Simulation summary

hybrid DFT (HSE06) gives the (100) surface of LaO2 (Immm) (11.1 Å film) a CBM depth below vacuum of 1.86 eV.
DFT (r2SCAN) predicts that the (100) face of BeAg2SnTe4 (#121) (12.1 Å thick) has a CBM depth below vacuum of 4.43 eV.
r²SCAN+D4 predicts that the (010) face of B3NPAs (#8) (7.4 Å thick) has a CBM depth below vacuum of 4.22 eV.
HISS+SOC predicts that a freestanding sheet of Ga2TeS (#186) (2-layer-thick film) (remark: doubtful) has a CBM depth below vacuum of 3.46 eV.
DFT (r2SCAN) predicts that the (11-20) face of BaFeTeO6 (#149) (10.2 Å thick) has a CBM depth below vacuum of 5.67 eV.
DFT (LDA) predicts that the (110) surface of NaCdAs (F-43m) (13.8 Å film) has a CBM depth below vacuum of 3.50 eV.
r²SCAN+D3(BJ)-ATM gives the (001) face of VOF (#92) (7.6 Å thick) a CBM depth below vacuum of 3.44 eV.
LAK predicts that the (001) face of K2TlBr3 (#71) (7.0 Å thick) has a CBM depth below vacuum of 1.34 eV.